Compound, System, Theory, Remark, Smallest-magnitude principal value of the ⁴⁷Ti hyperfine tensor [MHz], Intermediate-magnitude principal value of the ⁴⁷Ti hyperfine tensor [MHz], ⁴⁷Ti hyperfine matrix eigenvalue with the largest absolute value [MHz], Core-polarization contribution to the ⁴⁷Ti isotropic hyperfine coupling [MHz]
rutile (TiO2), "Co dopant on a Ti site (Co_Ti), charge +1, spin 1, about C1 symmetry, nucleus: Ti with 6 O at 1.82 to 2.17 Å, 2.17 Å from the atom with the most spin", HSE06, hardly checked against measurements for such a metal; this charge is never the stable one, 1.17, 1.42, 1.50, -0.35
antiferrodistortive SrTiO3, "Co dopant on a Ti site (Co_Ti), charge -1, spin 2, about C1 symmetry, nucleus: Ti with 6 O at 1.84 to 2.04 Å, 3.87 Å from the atom with the most spin, mean of 3 alike", HSE06, hardly checked against measurements for such a metal; the ground state is unsure; some of the distortion may be the host's own, -1.37, -1.39, -2.19, 0.17